Within OFR2, Pt substituting for Sb in Cu3SbSe4 (I-42m) (1 in 4) (remark: doubtful: it includes the strain energy of another functional's geometry) is found to have a substitution energy of 0.42 eV. Within r²SCAN+D3(BJ)-ATM, Hg_{In} in ordered CuIn0.5Al0.5Te2 (#82) (site fraction 1/5) (remark: doubtful: it includes the strain energy of another functional's geometry) is found to have a substitution energy of 0.84 eV. Within WC, Ir_{Au} in A15 AuTi3 (site fraction 1/8) (remark: doubtful: it includes the strain energy of another functional's geometry) is found to have a substitution energy of -0.79 eV. Te substituting for S (site 2 of 2) in HfZr3S6 (C2/m) (1 in 18) was studied in vdW-DF3-opt1 (remark: doubtful: it includes the strain energy of another functional's geometry), where its substitution energy equals 1.89 eV.